Simulation summary

With LAK, we obtain for the neutral Si_Pb defect in PbSiO3 [No. 221] (40 atoms/cell) a calculated largest energy gap near the Fermi level of 2.483 eV and a calculated E_gap (HOMO-LUMO) of 2.483 eV.

With DFT (PBE), we obtain for SnSi4GeC4 [No. 8] a volume of 13.3 Å^3/atom.

With BLYP, we obtain for the rutile WO2(100) surface (9.9 Å thick) a density of states within about 0.2 eV of the Fermi energy of 0.380 states/eV per atom.

With DFT (PBE), we obtain for Al2NP [R3m] a unit-cell parameter a of 3.481 Å, a c-axis lattice parameter of 17.48 Å, a density of 2.688 g/cc, a mean NN distance of 2.040 Å and a shortest nearest-neighbor distance of 1.911 Å.

With r2SCAN meta-GGA, we obtain for the (010) surface of Ga3Al2P4As [Cm] (5.8 Å film) (remark: doubtful: it includes the strain energy of another functional's geometry) a surface energy σ of 0.97 J/m².

With PET-OMat-S (machine-learned potential), we obtain for the SnGe(10-10) surface [No. 194] (17.8 Å thick) a surface energy σ of 0.37 J/m².

Calculations on the neutral Ga_P defect (site 3 of 4) in InGa3P4 [No. 160] (supercell size: 32 atoms, reference: pure elements) with revPBE+D3(BJ) (remark: doubtful: it includes the strain energy of another functional's geometry) yield a defect formation enthalpy ΔH_f of 2.38 eV.

Calculations on a 2D sheet of InSbSe3 [No. 160] (2L) with DFT-LDA (remark: doubtful) yield an electron affinity χ of 4.53 eV.

Calculations on the (11-20) surface of ZnGeN2 [P3m1] (9.6 Å film) with DFT (PBEsol) (remark: doubtful: the gap is so narrow that the bands may be crossed or inverted) yield a calculated E_g of 0.03 eV. Experimentally, bulk ZnGeN2 (Pna21) has a band gap of 3.3 eV (approximate value).

With PBE+D3(BJ), we obtain for a 2D sheet of BeCl2 [No. 164] (4L) a mean NN distance of 2.249 Å and an out-of-plane distance between the outermost atoms of 19.77 Å.

Calculations on the Ga2AlP3(11-20) surface [No. 156] (7.8 Å thick) with DFT-LDA (remark: doubtful: it includes the strain energy of another functional's geometry) yield a surface energy σ of 1.00 J/m².

Calculations on the (110) surface of MnFeB8 [P2/m] (7.5 Å film) with DFT (PBE) yield a net magnetic moment μ of 0.04 μB/atom.